First-principles data

DFT (PBE) run on GdAu₃Al₇ (#167) finished: ΔEf = -0.5 eV atom⁻¹
DFT (PBEsol) run on Ta₃NbIr₄ (#139) finished: ΔEf = -0.6 eV atom⁻¹
SevenNet-0 (machine-learned potential) run on Ba2SnPbO6 (P4/mmm) finished: ΔEf = -2.0 eV atom⁻¹
DFT-LDA run on Li₂TaSbO₆ (#146) (remark: doubtful: it includes the strain energy of another functional's geometry) finished: ΔEf = -2.5 eV atom⁻¹
r2SCAN meta-GGA run on Ca₂TiMoO₆ (#225) (remark: doubtful: it includes the strain energy of another functional's geometry) finished: ΔEf = -3.0 eV atom⁻¹
DFT (PBE) run on CuVSeTe (#25) (remark: doubtful: it includes the strain energy of another functional's geometry) finished: ΔEf = -0.2 eV atom⁻¹
DFT (PBE) run on Cu₂PbP₂Cl₂ (#42) finished: ΔEf = -0.2 eV atom⁻¹
r2SCAN meta-GGA run on elpasolite Cs₂LiLaCl₆ (#225) (remark: doubtful: it includes the strain energy of another functional's geometry) finished: ΔEf = -2.5 eV atom⁻¹